Calculated properties

Q: What does DFT-PBE give for Li2TaAsO6 (#148) (using the Li2TaNbO6 cell parameters)?
A: The calculated bandgap energy is 2.05 eV.

Q: What does PW91 give for a 2D sheet of ZrSn2S6?
A: The calculated bandgap energy is 0.93 eV.